Simulation summary

| compound | space group | functional | result |
|---|---|---|---|
| Ac5Tc2O12 | No. 12 | r2SCAN | density 8.05 g/cm³; energy above competing phases 9 meV/atom; cohesive energy 6.40 eV/atom |
| Hf2Ti3C4 | No. 12 | r2SCAN | density 8.17 g/cm³; energy above competing phases 23 meV/atom; cohesive energy 7.33 eV/atom; states at Fermi level 0.33 per eV per atom |
| CuV2Te4 | Pm | r2SCAN+rVV10 | density 6.52 g/cm³; energy above competing phases 46 meV/atom; cohesive energy 3.83 eV/atom; states at Fermi level 0.42 per eV per atom |
| CuCdGaS3 | No. 81 | r2SCAN | density 4.58 g/cm³; energy above competing phases 25 meV/atom; cohesive energy 3.50 eV/atom |